Simulation summary

Compound  Space group  Case  Theory  Remark  Result
cubic SrF₂  Fm3̄m  C1 fluorite lattice, fully relaxed shear along [112̄] on the (111) plane  r²SCAN  past the first instability in r2SCAN  minimum eigenvalue of the acoustic tensor at 24.5% shear strain 9.3 GPa; minimum eigenvalue of the acoustic tensor at 28% shear strain 1.6 GPa; minimum eigenvalue of the acoustic tensor at 31.5% shear strain -14.7 GPa
cubic Pt  Fm3̄m  tensile loading in the [111] direction, uniaxial stress state  r²SCAN  a lower, probably false magnetic state was set aside  effective elastic modulus of the slowest sound wave at tensile strain ε = 2.5% 16.4 GPa
cubic PtAl₂  Fm3̄m  CaF2 prototype, tensile axis ∥ [221], all other σ_ij = 0  r²SCAN  past the first instability in r2SCAN  effective elastic modulus of the slowest sound wave at tensile strain ε = 12.5% -0.2 GPa; effective elastic modulus of the slowest sound wave at tensile strain ε = 15% -3.8 GPa; effective elastic modulus of the slowest sound wave at tensile strain ε = 17.5% -9.8 GPa; effective elastic modulus of the slowest sound wave at tensile strain ε = 25% 1.5 GPa
hexagonal Ru  P6₃/mmc  tensile loading in the [21̄1̄3] direction, uniaxial stress state  r²SCAN  past the first instability in r2SCAN  effective elastic modulus of the slowest sound wave at tensile strain ε = 7.5% 84.8 GPa; effective elastic modulus of the slowest sound wave at tensile strain ε = 10% 22.2 GPa
tetragonal TaAl₃  I4/mmm  D022, uniaxial [001] tension under a fixed hydrostatic tension of 2 GPa, all other stress components relaxed, stress and strain taken as increments from the hydrostatic state  r²SCAN  -  effective elastic modulus of the slowest sound wave at tensile strain ε = 12.5% 42.9 GPa
cubic AlAs  F4̄3m  compression ∥ [111], all other σ_ij = 0  r²SCAN  past the first instability in r2SCAN  minimum Christoffel stiffness over all directions and polarizations (20% strain in compression) -8.0 GPa